First-principles data

Within r2SCAN+rVV10, Zn4TeS3 in P-43m is found to have a calculated bandgap energy of 1.7 eV. The (100) face of BaIrSnGe in P4/nmm (10.5 Å thin film) was studied in MS-B86bl (remark: doubtful: it includes the strain energy of another functional's geometry), where its surface energy equals 0.6 J m-2. Silicon on the gallium site in Y5Cu4Ga in P4/mmm (sublattice concentration 1/4) was studied in MACE-MPA-0 (machine-learned potential), where its substitutional energy equals 0.1 eV. Within DFT (r2SCAN), the (010) face of Sr3In4Ga2 in C2/m (9.7 Å thin film) is found to have a ⟨dNN⟩ of 2.986 angstrom, a height difference between the highest and lowest nuclei in the film of 7.631 angstrom and a closest atom–atom distance of 2.726 angstrom. Within DFT (r2SCAN), a neutral selenium antisite on the tellurium site (next to 2 Mo and 1 W) in a sheet of WMo2Se3Te3 (supercell size: 27 atoms) (remark: doubtful) is found to have a valence band maximum below the vacuum level of 5.1 eV. Within DFT (r2SCAN), Ca3Au2Zn9 in C2/m is found to have a DOS near EF (about ±0.4 eV) of 0.368 states/eV per atom. NaBC in P63/mmc was studied in HISS, where its calculated smallest direct gap equals 2.350 eV. Within TPSSh, arsenic on the antimony site in Y3Cu3Sb4 in I-43d (sublattice concentration 1/16) is found to have a calculated maximum bandgap in the neighbourhood of the Fermi energy of 0.739 eV and a calculated E_gap (HOMO-LUMO) of 0.739 eV. Palladium on the silver site in Ba5Ag2Sn in Fmmm (sublattice concentration 1/8) was studied in DFT (PBEsol), where its substitutional energy equals -0.7 eV. ordered Mg0.5Hg0.5Te in Pmn21 was studied in SCAN+rVV10 (remark: doubtful: it includes the strain energy of another functional's geometry), where its formation enthalpy equals -0.5 eV/atom. Within hybrid DFT (HSE06), the (11-20) face of Tl2MnSnCl6 in R-3 (11.1 Å thin film) (remark: not the ground state) is found to have a conduction band minimum below the vacuum level of 2.9 eV. Within DFT (r2SCAN), Te substituting for As in Ga4NPAs2 in Amm2 (1 in 8) is found to have a substitutional energy of 0.4 eV.